When BCl3 in No. 176 is calculated with r2SCAN+rVV10, the vib. free energy (50 K) is 56 meV atom⁻¹, the vib. free energy (100 K) is 50 meV atom⁻¹, the vib. free energy (200 K) is 28 meV atom⁻¹, the vib. free energy (298 K) is -3 meV atom⁻¹, the vib. free energy (600 K) is -133 meV atom⁻¹ and the vib. free energy (1000 K) is -361 meV atom⁻¹.
When CoSb2S2O4F12 in P-1 is calculated with r2SCAN+U+rVV10, the vib. free energy (50 K) is 62 meV atom⁻¹, the vib. free energy (100 K) is 58 meV atom⁻¹, the vib. free energy (200 K) is 43 meV atom⁻¹, the vib. free energy (298 K) is 20 meV atom⁻¹, the vib. free energy (600 K) is -88 meV atom⁻¹ and the vib. free energy (1000 K) is -287 meV atom⁻¹.
When HfPtNiO6 in No. 102 is calculated with r2SCAN+U, the vib. free energy (50 K) is 67 meV atom⁻¹, the vib. free energy (100 K) is 65 meV atom⁻¹, the vib. free energy (200 K) is 56 meV atom⁻¹, the vib. free energy (298 K) is 39 meV atom⁻¹, the vib. free energy (600 K) is -47 meV atom⁻¹ and the vib. free energy (1000 K) is -217 meV atom⁻¹.
When Ti5Ge3O in No. 193 is calculated with r²SCAN, the vib. free energy (50 K) is 44 meV atom⁻¹, the vib. free energy (100 K) is 43 meV atom⁻¹, the vib. free energy (200 K) is 31 meV atom⁻¹, the vib. free energy (298 K) is 10 meV atom⁻¹, the vib. free energy (600 K) is -95 meV atom⁻¹ and the vib. free energy (1000 K) is -292 meV atom⁻¹.
When barylite-1O (Be2BaSi2O7) is calculated with r²SCAN, the vib. free energy (50 K) is 98 meV atom⁻¹, the vib. free energy (100 K) is 96 meV atom⁻¹, the vib. free energy (200 K) is 90 meV atom⁻¹, the vib. free energy (298 K) is 78 meV atom⁻¹, the vib. free energy (600 K) is 13 meV atom⁻¹ and the vib. free energy (1000 K) is -125 meV atom⁻¹.
When Zn4P6ON12 in I-43m is calculated with r²SCAN, the vib. free energy (50 K) is 104 meV atom⁻¹, the vib. free energy (100 K) is 103 meV atom⁻¹, the vib. free energy (200 K) is 97 meV atom⁻¹, the vib. free energy (298 K) is 87 meV atom⁻¹, the vib. free energy (600 K) is 26 meV atom⁻¹ and the vib. free energy (1000 K) is -105 meV atom⁻¹.
We ran r²SCAN on IrPdSr2O6 in No. 12 and found that its vib. free energy (50 K) is 59 meV atom⁻¹, its vib. free energy (100 K) is 57 meV atom⁻¹, its vib. free energy (200 K) is 46 meV atom⁻¹, its vib. free energy (298 K) is 26 meV atom⁻¹, its vib. free energy (600 K) is -71 meV atom⁻¹ and its vib. free energy (1000 K) is -255 meV atom⁻¹.
We ran r²SCAN on TaPtMgO6 in No. 102 and found that its vib. free energy (50 K) is 70 meV atom⁻¹, its vib. free energy (100 K) is 68 meV atom⁻¹, its vib. free energy (200 K) is 60 meV atom⁻¹, its vib. free energy (298 K) is 45 meV atom⁻¹, its vib. free energy (600 K) is -36 meV atom⁻¹ and its vib. free energy (1000 K) is -200 meV atom⁻¹.
When Mo3S4 in No. 2 is calculated with r²SCAN, the vib. free energy (50 K) is 49 meV atom⁻¹, the vib. free energy (100 K) is 47 meV atom⁻¹, the vib. free energy (200 K) is 37 meV atom⁻¹, the vib. free energy (298 K) is 17 meV atom⁻¹, the vib. free energy (600 K) is -82 meV atom⁻¹ and the vib. free energy (1000 K) is -272 meV atom⁻¹.
When LiUO2(PO4)·4H2O in P4/n is calculated with r2SCAN+rVV10, the vib. free energy (50 K) is 169 meV atom⁻¹, the vib. free energy (100 K) is 167 meV atom⁻¹, the vib. free energy (200 K) is 160 meV atom⁻¹, the vib. free energy (298 K) is 147 meV atom⁻¹, the vib. free energy (600 K) is 81 meV atom⁻¹ and the vib. free energy (1000 K) is -50 meV atom⁻¹.
We ran r2SCAN+rVV10 on zincblende MgSe and found that its vib. free energy (50 K) is 35 meV atom⁻¹, its vib. free energy (100 K) is 31 meV atom⁻¹, its vib. free energy (200 K) is 13 meV atom⁻¹, its vib. free energy (298 K) is -15 meV atom⁻¹, its vib. free energy (600 K) is -145 meV atom⁻¹ and its vib. free energy (1000 K) is -375 meV atom⁻¹.
We ran r2SCAN+rVV10 on C2H8Cl2MnN4O2 in No. 45 and found that its vib. free energy (50 K) is 192 meV atom⁻¹, its vib. free energy (100 K) is 190 meV atom⁻¹, its vib. free energy (200 K) is 182 meV atom⁻¹, its vib. free energy (298 K) is 169 meV atom⁻¹, its vib. free energy (600 K) is 104 meV atom⁻¹ and its vib. free energy (1000 K) is -22 meV atom⁻¹.